Calculated properties

crystal & symmetry & system & method & remark & result \\
\hline
orthorhombic Mn$_2$HfWO$_8$ (010) surface & #65 & 3.5 Å film & PBEsol+SOC & not the ground state & E$_{vac}$ − E$_{VBM}$ 7.06 eV \\
monoclinic Mg$_2$Cd$_2$TeS$_3$ & #8 & - & DFT-PBEsol & - & atomic volume 25.9 Å^3/atom \\
tetragonal Al$_2$BP$_2$As & #119 & Sb$_{\mathrm{P}}$ center, 1 in 18 & DFT (r2SCAN) & - & cell parameter a 3.675 Å; c lattice constant 16.32 Å; mean dopant–neighbour distance over the 4 closest atoms 2.438 Å; per-atom volume change ΔV/V$_0$ 1.438 % \\
InGaSe2 & P-6m2 & Mg substituting for Ga (next to 1 In and 3 Se), 1 in 12 & r2SCAN+D3(BJ) & doubtful: the moment doesn't fit the electron count, so bands are partly filled on this k-mesh & total spin magnetic moment of the cell 0.778 Bohr magnetons; maximum local spin moment 0.098 Bohr magnetons \\
Cd4S3Te & Cm & - & DFT (r2SCAN) & - & absorption edge at α = 10 μm⁻¹ 2.909 eV; reflectance (589 nm) 21.01 %; refractive index n (λ = 589 nm) 2.674; extinction coefficient k at 589 nm 0.210; refractive index n (λ = 193 nm) 1.710; extinction coefficient k at 193 nm 1.886 \\
triclinic Ir$_6$Cu$_6$Al$_{11}$Ga & #1 & close pair & SOGGA & doubtful: it includes the strain energy of another functional's geometry & pair interaction energy E$_{int}$ (negative values indicate attraction) -0.180 eV \\
monoclinic Bi$_5$Sb$_3$S$_{12}$ & #6 & - & MS1 & doubtful: it includes the strain energy of another functional's geometry & enthalpy of mixing ΔH$_{mix}$ from the Pnma end members Sb$_2$S$_3$ and Bi$_2$S$_3$ 4.394 meV atom⁻¹ \\
tetragonal Nb$_2$Mn$_2$Ru$_2$AlGa & #115 & - & MACE-MPA-0 (machine-learned potential) & - & atomic volume 14.5 Å^3/atom \\
monoclinic La$_3$Au$_3$AlGa$_5$ & #8 & - & PET-OMat-S (machine-learned potential) & - & atomic volume 22.4 Å^3/atom \\
hexagonal LiBa$_2$AgP$_2$ & #187 & - & r2SCAN+D3(BJ)-ATM+SOC & - & harmonic mean of the directional hole effective masses 0.191 m0 \\
orthorhombic Rb$_2$As$_3$ & #69 & neutral As$_{\mathrm{i}}$ center, 30-atom cell, As-rich & mBEEF & doubtful: it includes the strain energy of another functional's geometry & energy of formation 1.34 eV \\
hexagonal Mg$_3$RuRh$_2$Sn$_3$ (10$\bar{1}$0) surface & #189 & 6.5 Å film & DFT (r2SCAN) & - & mean nearest-neighbour distance 2.662 Å; distance between the top and bottom atomic planes of the slab 5.061 Å; minimum nearest-neighbour distance 2.604 Å \\
monoclinic ordered Zr$_{0.5}$Ti$_{0.5}$S$_2$ & #12 & Br$_{\mathrm{S}}$ center (next to 2 Ti and 1 Zr), 1 in 24 & r2SCAN+D3(BJ)-ATM & doubtful & total spin magnetic moment of the cell 0.431 Bohr magnetons; maximum local spin moment 0.173 Bohr magnetons \\
rhombohedral B$_2$PSb (11$\bar{2}$0) surface & #160 & 6.9 Å film & LAK & - & electron affinity (EA) 4.57 eV \\
orthorhombic TiNiAl$_2$ & #63 & - & hybrid DFT (HSE06) & - & theoretical band gap 0.00 eV \\
tetragonal Zr$_2$AgIn (110) surface & #123 & 6.6 Å film & DFT (r2SCAN) & - & surface energy 1.44 J m-2 \\
tetragonal TiAu$_4$Zn$_3$ & #123 & - & optB88-vdW & - & average DOS within approximately ±0.4 eV of the Fermi level 0.496 states/eV per atom \\
rhombohedral MgBiO$_3$ (11$\bar{2}$0) surface & #148 & 11.1 Å film & MACE-MPA-0 (machine-learned potential) & - & surface energy 0.75 J m-2 \\
rocksalt GaN & - & Te$_{\mathrm{Ga}}$ center, 1 in 16 & hybrid DFT (HSE06) & - & theoretical HOMO-LUMO energy gap ΔE$_{HL}$ 0.000 eV \\
cubic TiNbWAl & #216 & neutral W$_{\mathrm{Nb}}$ center, 32-atom cell & TPSS & - & average DOS within approximately ±0.4 eV of the Fermi level 0.762 states/eV per atom \\
tetragonal PtGaSi & #129 & neutral V$_{\mathrm{Si}}$ center, 24-atom cell & DFT (r2SCAN) & - & average outward relaxation of the first-neighbor shell around the defect 0.077 Å; maximum host-atom displacement 0.112 Å \\
cubic Zr$_4$Co$_7$Ge$_6$ & #229 & Ir$_{\mathrm{Co}}$ center (6-fold site), 1 in 14 & DFT (r2SCAN) & - & cell parameter a 7.847 Å; mean dopant–neighbour distance over the 6 closest atoms 2.559 Å; per-atom volume change ΔV/V$_0$ 0.829 % \\
monoclinic Cu$_2$ZrS$_3$ & #11 & - & rVV10 & - & lowest ω$_{opt}$(Γ) (< 0 if imaginary) 14.62 1/cm \\
tetragonal CaRhGe$_3$ & #107 & Mg$_{\mathrm{Ca}}$ center, 1 in 5 & DFT-PBEsol & - & average DOS within approximately ±0.4 eV of the Fermi level 0.374 states/eV per atom \\
SrCu$_2$As$_2$ & - & (100) film, about 11 Å thick (on the ordered crystal's own axes), with Ag for the outermost Cu & HISS & - & vacuum work function 4.13 eV \\
monoclinic Zr$_2$TiS$_4$Se$_2$ & #8 & sheet, 1 layer & PET-OMat-S+D3(BJ) (machine-learned potential) & - & cleavage energy E$_{cl}$ 0.44 J m-2 \\
triclinic Ag$_3$AuO$_6$ & #1 & - & DFT-PBEsol & - & harmonic mean of the directional hole effective masses 2.584 m0; enthalpy of mixing ΔH$_{mix}$ from the Fdd2 end members Ag$_2$O$_3$ and Au$_2$O$_3$ -9.530 meV atom⁻¹ \\
tetragonal Nb$_2$MnSi$_2$ (100) surface & #127 & 6.3 Å film & DFT (r2SCAN) & not the ground state & mean nearest-neighbour distance 2.495 Å; distance between the top and bottom atomic planes of the slab 5.221 Å; minimum nearest-neighbour distance 2.410 Å \\
monoclinic Ni$_2$CuAl$_4$ & #12 & Pd$_{\mathrm{Ni}}$ center (site 2 of 2), 25% Pd & DFT (LDA) & - & average DOS within approximately ±0.4 eV of the Fermi level 0.309 states/eV per atom \\
rhombohedral PtSSe & #166 & sheet, 2 layers & rVV10 & - & cleavage energy E$_{cl}$ 0.55 J m-2 \\
Al3Ga5P4As4 & P-1 & - & DFT-PBEsol & - & atomic volume 17.5 Å^3/atom \\
cubic Sr$_2$ZrGeO$_6$ & #225 & Al$_{\mathrm{Ge}}$ center, 1 in 4 & DFT-PBEsol & doubtful & total spin magnetic moment of the cell 0.282 Bohr magnetons; maximum local spin moment 0.024 Bohr magnetons \\